Calculated properties

Pa₂HfO₇ [No. 166], (011̄2) face; r2SCAN meta-GGA; surface formation energy: 0.75 J/m^2
τ-boride Co₂₀Al₃B₆, (111) face; r2SCAN meta-GGA; surface formation energy: 2.28 J/m^2
As₂Se₃ [No. 12], (101̄) face; r²SCAN+D4 (remark: perhaps lowered by a distortion); surface formation energy: 0.18 J/m^2
V3Tc3MnRu [R-3m], (41-50) surface; r2SCAN meta-GGA; surface formation energy: 3.15 J/m^2
LiLa₃HfTiO₉ [No. 2], (102̄) face; r2SCAN meta-GGA (remark: perhaps lowered by a distortion); surface formation energy: 1.27 J/m^2
Cs₈MoAs₁₄S₄ [No. 5], (110) face; r²SCAN+rVV10; surface formation energy: 0.18 J/m^2
GaTi₂SbO₈ [No. 10], (001) face; r2SCAN meta-GGA; surface formation energy: 0.80 J/m^2
AlPO₄ [No. 14], (101̄) face; r2SCAN meta-GGA; surface formation energy: 0.03 J/m^2
PaSc3Ir3PtSb3Te [R3m], (11-20) surface; r2SCAN meta-GGA; surface formation energy: 1.40 J/m^2
YMnCoSi₂ [No. 129], (104) face; r2SCAN meta-GGA; surface formation energy: 1.71 J/m^2
Ag2RuCO2F6 [P-1], (011) surface; r2SCAN meta-GGA; surface formation energy: 0.14 J/m^2
BaSb₂Te₄ [No. 14], (111̄) face; r2SCAN meta-GGA (remark: perhaps lowered by a distortion); surface formation energy: 0.24 J/m^2
Co₃Si₅ [No. 12], (203̄) face, no spin; r2SCAN meta-GGA; surface formation energy: 1.62 J/m^2
NbV₃Cr₄Al₄ [No. 99], (001) face; r2SCAN meta-GGA; surface formation energy: 2.05 J/m^2
ordered Hf₀.₁₂₅Ti₀.₈₇₅ [No. 229], (310) face; r2SCAN meta-GGA (remark: perhaps lowered by a distortion); surface formation energy: 1.86 J/m^2
TlCu3Ti2S5 [Cmcm], (130) surface; r2SCAN meta-GGA; surface formation energy: 0.39 J/m^2